First-principles data

With B2GP-PLYP-D3(BJ)//ωB97X-D3(BJ), we obtain for the gas-phase ion-pair formation e⁻ + HfClBr3 → HfBr3⁺ + Cl⁻ + e⁻ (remark: not checked against measurements) a thermochemical threshold energy at 0 K of 9.26 eV.

With r2SCAN-D4//ωB97X-D3(BJ), we obtain for the gas-phase dissociative ionization e⁻ + ZrMeCl → ZrMe + Cl⁺ + 2 e⁻ (remark: not checked against measurements; a ground state's spin is unsure) a thermochemical threshold energy at 0 K of 18.36 eV.

Calculations on the gas-phase dissociative ionization e⁻ + Zr(MeCp)2(OMe) → Zr(MeCp)(OMe) + MeCp⁺ + 2 e⁻ with r2SCAN-D4//ωB97X-D3(BJ) (remark: not checked against measurements; a ground state's spin is unsure) yield a thermochemical threshold energy at 0 K of 12.01 eV.

With ωB97M-V//ωB97X-D3(BJ), we obtain for the gas-phase dissociative ionization e⁻ + isoprene → CH3C(CH2)CHCH + H⁺ + 2 e⁻ (parent molecule: 2-methyl-1,3-butadiene) a thermochemical threshold energy at 0 K of 18.17 eV.

With B2GP-PLYP-D3(BJ)//ωB97X-D3(BJ), we obtain for the gas-phase ion-pair formation e⁻ + Hf(EtCp)(NMe2)3 → Hf(EtCp)(NMe2)2⁺ (rearranged) + NMe2⁻ + e⁻ (remark: not checked against measurements) a thermochemical threshold energy at 0 K of 8.31 eV.

With PBE0-D3(BJ)//ωB97X-D3(BJ), we obtain for the reaction Al(PH3)(g) + e⁻ → Al⁺(g) + PH3(g) + 2e⁻ (remark: not checked against measurements) a thermochemical threshold energy at 0 K of 6.53 eV.

With PBE0-D3(BJ)//ωB97X-D3(BJ), we obtain for dissociative electron capture by gaseous (CF3)2CO to give CF3C(O)CF2⁻ and atomic fluorine (parent molecule: hexafluoroacetone) (remark: not checked against measurements) a thermochemical threshold energy at 0 K of 2.25 eV.

With PBE0-D3(BJ)//ωB97X-D3(BJ), we obtain for ion-pair production in the gas phase (e + MoF2Cl2 → MoFCl2⁺ + F⁻ + e) (remark: not checked against measurements) a thermochemical threshold energy at 0 K of 10.39 eV.

With PBE0-D3(BJ)//ωB97X-D3(BJ), we obtain for the gas-phase dissociative ionization e⁻ + Rh(allyl)(CO)2 → Rh(CO)2 + allyl⁺ + 2 e⁻ (remark: not checked against measurements) a thermochemical threshold energy at 0 K of 11.36 eV.

With PBE0-D3(BJ)//ωB97X-D3(BJ), we obtain for the gas-phase dissociative ionization e⁻ + PH2(SMe) → PH(SMe)⁺ + H + 2 e⁻ (remark: not checked against measurements) a thermochemical threshold energy at 0 K of 10.72 eV.

With CCSD(T)//ωB97X-D3(BJ), we obtain for the gas-phase dissociative electron attachment e⁻ + BMe2(OMe) → BMe2 + OCH3⁻ (remark: not checked against measurements) a thermochemical threshold energy at 0 K of 4.36 eV.

Calculations on the gas-phase dissociative electron attachment e⁻ + InMe(O2CH) → InMe + O2CH⁻ with CCSD(T)//ωB97X-D3(BJ) (remark: not checked against measurements) yield a thermochemical threshold energy at 0 K of -0.49 eV.

With r2SCAN-D4//ωB97X-D3(BJ), we obtain for the gas-phase dissociative electron attachment e⁻ + MgCl(OtBu) → Mg(OtBu)⁻ + Cl (remark: not checked against measurements) a thermochemical threshold energy at 0 K of 3.58 eV.

With CCSD(T)//ωB97X-D3(BJ), we obtain for the PtBr3 + Br⁺ + 2e⁻ channel in the electron ionization of gas-phase PtBr4 (remark: not checked against measurements; a ground state's spin is unsure) a thermochemical threshold energy at 0 K of 13.08 eV.

With B2GP-PLYP-D3(BJ)//ωB97X-D3(BJ), we obtain for I-atom loss on electron ionization of gaseous PI2 (products: PI⁺ + I + 2 e⁻) (remark: not checked against measurements) a thermochemical threshold energy at 0 K of 10.58 eV.

With r2SCAN-D4//ωB97X-D3(BJ), we obtain for the gas-phase ion-pair formation e⁻ + Se(OEt)2 → Se(OEt)⁻ + OEt⁺ (rearranged) + e⁻ (remark: not checked against measurements) a thermochemical threshold energy at 0 K of 6.90 eV.